Computed values

When BaTeI [Immm, No. 71] is calculated with r2SCAN, the heat of formation is -1.84 eV/atom.